{"compound": "HfW2S6", "space_group": "P-31m", "method": "optPBE-vdW", "electronic DOS in a window of about ±0.2 eV centered on the Fermi energy [states/eV per atom]": 0.487}
{"compound": "Ag6SbAsO8", "space_group": "P23", "method": "hybrid DFT (HSE06)", "remark": "doubtful", "calculated band gap [eV]": 0.99}
{"compound": "MgLu2RhO6 (magnesium lutetium rhodium oxide)", "space_group": "R-3", "method": "DFT (r2SCAN)", "lowest optical phonon frequency at Γ (imaginary shown as negative) [1/cm]": 101.6}
{"compound": "Pb2Hg2Se3Te", "space_group": "P3m1", "method": "r²SCAN+rVV10", "formation energy from the elements [eV/atom]": -0.26}